## NbWS2Se2 (P-6m2, No. 187), neutral W_Nb, pure-element reservoirs, 24-atom supercell
PBE results
remark: doubtful: it includes the strain energy of another functional's geometry
formation energy: 0.60 eV

## ordered Hf0.5Zr0.5O2 (Pmmn, No. 59), (010)-oriented surface, 5.4 Å thick film
HSE06@PBE results
calculated smallest direct gap: 4.407 eV

## hafnium zirconium titanium nitride HfZr2TiN2 (Amm2, No. 38), (010)-oriented surface, 3.8 Å thick film
PBEsol results
density of states within about 0.2 eV of the Fermi level: 0.903 states/eV per atom

## intermetallic Ag4Li3Zn (Im-3m, No. 229)
PET-OMat-S (machine-learned potential) results
formation energy: -0.22 eV/atom

## vanadium molybdenum nitride VMoN2 (P6_3/mmc, No. 194)
LDA results
lattice constant a: 2.779 Å
lattice constant c: 10.75 Å

## InGaAl4N6 (Cm)
PBEsol results
remark: doubtful
hole mass (harmonic mean over directions): 0.890 m_e

## scandium indium nitride Sc2InN3 (P-3m1, No. 164), (10-10)-oriented surface, 14.0 Å thick film
r²SCAN results
electron affinity: 3.26 eV

## ordered AlP0.5As0.5 (R3m, No. 160), Zn_Al (next to 3 As and 1 P), substitution level 1/16
PBE results
substitution energy: 1.22 eV

## Ti3Ni3GeSi2 (P-6, No. 174)
PBEsol results
formation energy: -0.82 eV/atom

## InSbSTe2 (R3m)
HSEsol results
calculated band gap: 0.24 eV

## WMo2 (Fmmm), (001) surface, 6.6 Å film
r²SCAN results
density of states within about 0.2 eV of the Fermi level: 0.850 states/eV per atom

## ordered Ge0.5Si2.5N4 (Pm, No. 6), neutral Ge_N (site 6 of 8), pure-element reservoirs, 28-atom supercell
RPBE results
remark: doubtful: it includes the strain energy of another functional's geometry
formation energy: 7.71 eV

## intermetallic Ru2Al3, (001) film, ~7 Å thick, outermost Al replaced by Ge
PW91 results
remark: doubtful
density of states within about 0.2 eV of the Fermi level: 0.546 states/eV per atom

## CdMgTe2 (P3m1), (11-20) surface, 4.6 Å film
r²SCAN results
ionization potential: 6.06 eV

## gallium aluminum arsenide Ga2AlAs3 (Pm, No. 6), neutral Vac_As (site 5 of 6), pure-element reservoirs, 24-atom supercell
PBE results
formation energy: 2.86 eV

## Cd2Zn4S3Te2Se (Cm, No. 8)
MACE-MPA-0 (machine-learned potential) results
shear modulus (Hill average): 18.41 GPa
Young's modulus (Hill average): 48.75 GPa
highest zone-centre vibration of the computed cell: 273.0 cm⁻¹
energy of mixing from Cd2Zn4S3Te3 and Cd2Zn4S3Se3 in the Cm structure: 25.31 meV/atom
Poisson's ratio (Hill average): 0.324
longitudinal speed of sound in a polycrystal: 3.793 km/s